{"compound": "K3Ni2Cl7", "space_group": "I4/mmm", "method": "r²SCAN+U", "formation energy per atom [eV per atom]": -1.62}
{"compound": "VRh₂Ir intermetallic", "space_group": "Ama2, orthorhombic", "method": "r2SCAN meta-GGA", "formation energy per atom [eV per atom]": -0.48}
{"compound": "SrAu5Si2", "space_group": "Immm", "method": "r2SCAN meta-GGA", "formation energy per atom [eV per atom]": -0.36}
{"compound": "BaPdTe", "space_group": "I41md", "method": "r²SCAN+rVV10", "formation energy per atom [eV per atom]": -1.35}
{"compound": "Y₃Au₂Al intermetallic", "space_group": "P4/mmm, tetragonal", "method": "r2SCAN meta-GGA", "formation energy per atom [eV per atom]": -0.76}
{"compound": "BaSrMnCu₂As₂O₂", "space_group": "I4mm, tetragonal", "method": "r2SCAN meta-GGA", "formation energy per atom [eV per atom]": -1.47}
{"compound": "Ba(SCN)Cl·H₂O", "space_group": "Pnma, orthorhombic", "method": "r²SCAN+rVV10", "formation energy per atom [eV per atom]": -1.24}
{"compound": "Bi4O5F2", "space_group": "P21", "method": "r2SCAN meta-GGA", "formation energy per atom [eV per atom]": -1.62}
{"compound": "Mg₆NiCoO₈ (magnesium nickel cobalt oxide)", "space_group": "P4/mmm, tetragonal", "method": "r²SCAN+U", "formation energy per atom [eV per atom]": -2.60}
{"compound": "BaCa₂Se₃ (barium calcium selenide)", "space_group": "P-3m1, trigonal", "method": "r²SCAN+rVV10", "formation energy per atom [eV per atom]": -2.32}
{"compound": "Rb₄Be₃O₅ (rubidium beryllium oxide)", "space_group": "C2/c, monoclinic", "method": "r2SCAN meta-GGA", "formation energy per atom [eV per atom]": -2.16}
{"compound": "Ti₃MoIr₂ intermetallic", "space_group": "P4/mmm, tetragonal", "method": "r2SCAN meta-GGA", "formation energy per atom [eV per atom]": -0.73}
{"compound": "Sc4Co2Au", "space_group": "R-3m", "method": "r2SCAN meta-GGA", "formation energy per atom [eV per atom]": -0.32}
{"compound": "Ca₂BiHfO₆ (calcium bismuth hafnium oxide)", "space_group": "R3, rhombohedral", "method": "r2SCAN meta-GGA", "formation energy per atom [eV per atom]": -2.76}
{"compound": "Cs2Cu3PdF12", "space_group": "R-3m", "method": "r²SCAN+U", "formation energy per atom [eV per atom]": -2.13}
{"compound": "GaCrTi₃Se₈ (gallium chromium titanium selenide)", "space_group": "R3m, rhombohedral", "method": "r2SCAN meta-GGA", "formation energy per atom [eV per atom]": -1.13}